Calculated properties

formula & space group & system & theory & remark & result \\
\hline
the gas-phase reaction CH3C(O)OH + Si(OCH3)(OSiH3)3 → Si(OH)(OSiH3)3 + CH3OC(CH3)O & - & second reactant: a molecular model of a methoxy group; surface modeled: silica & transition-state theory with Eckart tunneling on ωB97M-V//ωB97X-D3(BJ) & not checked against measurements & log10 of the rate constant in cm³ molecule⁻¹ s⁻¹ (100 °C, high-pressure limit) -50.9; log10 of the rate constant in cm³ molecule⁻¹ s⁻¹ (200 °C, high-pressure limit) -43.6; log10 of the rate constant in cm³ molecule⁻¹ s⁻¹ (300 °C, high-pressure limit) -38.8; log10 of the rate constant in cm³ molecule⁻¹ s⁻¹ (400 °C, high-pressure limit) -35.3 \\
Pd (111) surface, no adsorbates & - & etch step HBr(g) → Br (on 3 Pd) + H (on 3 Pd) (HBr breaking its H-Br bond), surface area of 1.05 nm² per cell & r2SCAN+rVV10 & r2SCAN+rVV10's magnetism here may be an artefact & zero-point correction to the reaction energy (from the separated reactants to the product) 0.03 eV \\
dissociation of adsorbed C2H2 into 2 adsorbed CH on Ru(0001) at an O precoverage of 3.9 nm⁻² & - & in-plane cell area 1.02 nm² & optB88-vdW//rev-vdW-DF2 & the same calculation in rev-vdW-DF2 missed its lab check on clean surfaces' barriers; any barrier to entering the layer is left out & energy of the transition state relative to the gas-phase reactant -1.60 eV \\
amorphous indium gallium oxide with an atomic In:Ga ratio of 1:1 & - & O atom (neighbours Ga at 1.88 Å (which has 4 O), In at 2.06 Å (5 O), Ga at 2.17 Å (4 O); 2.84 Å from the defect) at an O vacancy holding one H (charge +1; as H on metal; the missing O was bonded to 1 In and 2 Ga; nearest metals Ga at 1.8 Å, Ga at 2.2 Å, In at 2.5 Å, Ga at 2.8 Å and In at 3.6 Å) & HSE06 on r2SCAN geometries & such values missed their lab check; a learned potential made the glass & quadrupole coupling C_Q of ¹⁷O 5.73 MHz; field-gradient asymmetry η 0.60 \\
Mo(cyclo-CCHCHCHCHCH)(C6H6) adsorbed on the Mo(111) surface & - & - & RPBE//rev-vdW-DF2 & the same calculation in rev-vdW-DF2 missed its lab check & formation energy (against Mo(s), CH4(g) and H2(g)) 13.67 eV \\
amorphous In-Ga oxide (In:Ga = 1:2) & - & O atom (bonded to 2 In and 2 Ga; 3.77 Å from the defect) at interstitial H (charge +1; as a hydroxyl; nearest metals Ga at 2.4 Å, Ga at 2.4 Å, Ga at 2.7 Å, Ga at 2.8 Å and Ga at 3.0 Å) & LAK on r2SCAN geometries & such values missed their lab check; a learned potential made the glass; includes a lasting rearrangement of the glass; the sign means little, as η is near 1 & quadrupole coupling C_Q of ¹⁷O -1.80 MHz \\
cluster of 2 Co atoms on α-cristobalite SiO2(101) with 4.9 surface F per nm² & - & without surface reaction & r2SCAN+rVV10 & this method missed its lab check; the flat form isn't level & energy of the heaped or upright form less the flat-lying form 0.31 eV \\
bare monoclinic ZrO2(-111) & - & - & HSE06+D3(BJ)//r2SCAN+rVV10 & a thin slab's edges, which may be those of its other face & valence band maximum relative to the vacuum level -7.54 eV; conduction band minimum relative to the vacuum level -2.34 eV \\
amorphous InGaZnO4 & - & O atom (bonded to 1 In, 1 Ga and 1 Zn; 2.75 Å from the defect) at interstitial H (charge -1; as H on metal; nearest metals Zn at 1.6 Å, In at 2.1 Å, Zn at 2.8 Å, In at 3.0 Å and Ga at 3.3 Å) & r²SCAN & such values missed their lab check; a learned potential made the glass; usually not the lowest form at this charge & quadrupole coupling C_Q of ¹⁷O 5.31 MHz; field-gradient asymmetry η 0.16 \\
clean GaN(10-10), strained by −3.0% in its plane & - & neutral O atom on N's site, 1.24 nm² cell & rev-vdW-DF2//r2SCAN+rVV10 & r2SCAN+rVV10 missed its lab check; the dopant has lost some of that site's bonds; the reference has a trapped carrier, so it depends on that one's depth & segregation energy from the sixth atomic layer to the third atomic layer (negative if favourable) -0.62 eV \\
one S atom filling a monovacancy 2.2 Å beneath the Nb(110) surface & - & - & rev-vdW-DF2 & a whole plane shifted sideways, so it may depend on the slab's size & height of S above the clean surface's top atoms -2.92 Å; displacement of S from the lattice site 0.67 Å; distance from S to the nearest Nb 2.39 Å; Bader charge of S -1.24 e; largest displacement of a host atom 1.14 Å \\
O-covered Al(100) at a coverage of 18.9 O atoms/nm², starting from the clean surface & - & reaction O(g) → O(surface), surface area of 1.27 nm² per cell & RPBE//r2SCAN+rVV10 & r2SCAN+rVV10 missed its lab check; a rebuilt layer, which a real surface needn't reach & mean reaction energy (from zero up to this coverage) -7.23 eV \\
paired Gd_Hf and V_O at the 180° DW on (010) in o-HfO2 (Pca2_1) & - & defect complex of charge +1 at (0, 0, 0) and (0.25, -0.25, -0.25) in the paraelectric parent cell, 3-coordinated O site, one per 53 Å² of wall, tetragonal pattern unreversed, polar layers unshifted, oxygen staying within its cation tetrahedron as the wall advances & HSE06 on r2SCAN+rVV10 geometries & not checked against measurements & barrier for the same area of wall without the defect 0.254 eV \\
gas-phase dissociative ionization e⁻ + Ir(acac)(C4H6) → Ir(acac)⁺ + 1,3-C4H6 + 2 e⁻ & - & acac: acetylacetonato, ligand: butadiene & B2GP-PLYP-D3(BJ)//ωB97X-D3(BJ) & not checked against measurements; includes a large, rough spin-orbit shift & thermochemical threshold energy at 0 K 11.36 eV \\
bare NiAl (110) substrate & - & C atom (bonded to 2 H, N and C; one of 2 alike) of intact adsorbed SiH3(NEt2), adsorbate coverage of 1.08 per nm² & PBEsol ΔSCF on r2SCAN+rVV10 geometries & its lab check passed, but had no case like this; the hole is probably overscreened in this small cell & core-level C 1s binding energy (from the Fermi level, calibrated to one measured line) 285.89 eV \\
the gas-phase reaction SiH3(NH2) → SiH2 + NH3 & - & - & transition-state theory on CCSD(T)//PBE0-D3(BJ) & not checked against measurements & log10 of the high-pressure rate constant in s⁻¹ (200 °C) -20.7; log10 of the high-pressure rate constant in s⁻¹ (300 °C) -14.7; log10 of the high-pressure rate constant in s⁻¹ (400 °C) -10.6 \\
Sc-substituted Pbca ZrO2 (antipolar orthorhombic), Sc/(all cations) = 6.25%, compensating O vacancy site fraction = 1.56% & - & in-plane cell vectors of the polar phase's (001) plane scaled by 0% biaxial strain, own orientation of lowest energy, one special quasi-random Zr30Sc2O63 cell & r2SCAN+rVV10 & not checked against measurements & shortest edge of the pseudocubic cell 5.041 Å; middle edge of the pseudocubic cell 5.060 Å; longest edge of the pseudocubic cell 5.260 Å \\
amorphous HfO2 surface bearing 6.7 OH groups per nm² & - & reaction Hf(NMe2)4 → HfC8H24N4(H)* (in which the surface's O-H bond parts, with what it took from the surface in brackets; Hf(NMe2)4 = tetrakis(dimethylamido)hafnium) at a full inhibitor layer of 2,2,6,6-tetramethyl-3,5-heptanedione (enol) (bound by Hthd + OH* → C11H19O2* + H2O; 1.7 per nm²), less one molecule per cell,, A = 1.19 nm² per cell & r2SCAN+rVV10 & one patch of a glass that a learned potential made & Bader charge of the reacting H atom at the transition state 0.56 e \\
near-interface Si dangling bond backed by three Si, HfO2 on Si(001) & - & 0.6 Å into the Si from interface 1, the upper (001) face of Si against HfO2, total charge 0, reaction: Si• + H2 → Si-H + H & r2SCAN+rVV10 & one path at one site in one model; the released atom ends up bonded, not free; the same calculation in HSE06 missed its lab check & energy of the initial state relative to the neutral dangling bond alone and H2 in the gas 0.19 eV; energy of the transition state relative to the neutral dangling bond alone and H2 in the gas 1.21 eV; energy of the final state relative to the neutral dangling bond alone and H2 in the gas 0.50 eV; reaction energy from separated reactants to separated products 1.35 eV \\
the reaction IrCl(CO)3(g) + 3/2 SiH2Cl2(g) → IrSi(s) + 1/2 SiCl2(g) + 3 CO(g) + 3 HCl(g) & - & - & rev-vdW-DF2 & this method missed its lab check, putting depositions too far uphill & electronic reaction energy 2.69 eV; reaction free energy with each gas at 1 bar (200 °C) -0.05 eV; reaction free energy with each gas at 1 bar (300 °C) -0.57 eV; reaction free energy with each gas at 1 bar (400 °C) -1.09 eV \\
zinc-blende GaP & F-43m & Co on Ga's site, charge -1, 3 unpaired electrons, no free-carrier scattering, 1e20 defects/cm³ & HSE06 (partly with r2SCAN force constants) + T-matrix and Boltzmann transport & the same calculation in r2SCAN missed its lab check on dopants that give free carriers; the defect's scattering is probably a little low; leaves out scattering by the defect's spin or reorientation; the change in the bonds probably reaches beyond the atoms calculated & lattice thermal conductivity at 300 K (with only the defect's force-constant change) 93.6 W/(m K) \\
a bilayer of α-In2Se3 (fourfold side down) on α-In2Se3 (fourfold side up) in AcBbA BcCaB stacking & - & sites lettered from the bottom, anions in capitals, doped by two symmetric gates, carriers at 300 K, atoms held fixed, steps are vacuum above minus below, each extrapolated to the plane midway between the outermost atoms & rev-vdW-DF2 & the same calculation in r2SCAN+rVV10 missed its lab check & electrostatic potential step with 3×10¹³ holes per cm² -0.5 mV; electrostatic potential step with 1×10¹³ holes per cm² -2.4 mV; electrostatic potential step with 0.3×10¹³ holes per cm² -5.7 mV; electrostatic potential step with no carriers -10.8 mV; electrostatic potential step with 0.3×10¹³ electrons per cm² -12.0 mV; electrostatic potential step with 1×10¹³ electrons per cm² -14.3 mV \\
5-atom Ag cluster on TiN(111) capped by 1 ML O occupying the N sites of the following layer & - & energetically best arrangement flat on the substrate & r2SCAN+rVV10 & the flat form may be barely stable, or a saddle; an idealized termination; the flat form isn't level & shortest Ag-Ag distance within the cluster 2.65 Å; shortest distance to a surface O atom 2.53 Å; net Bader charge on the cluster 1.06 e; net Hirshfeld spin moment on the cluster 0.0 μB; adhesion energy against the free cluster frozen in this shape (positive if bound) 2.92 eV \\
AlN (wurtzite), Sc content 12.5% of cation sites & - & 0 GPa, Al42Sc6N48 quasirandom supercell, single configuration, one polar domain & HSE & - & piezoelectric constant e33 1.86 C/m²; piezoelectric constant e31 -0.66 C/m²; piezoelectric constant e15 -0.30 C/m²; piezoelectric constant e31,f of a clamped film -1.41 C/m² \\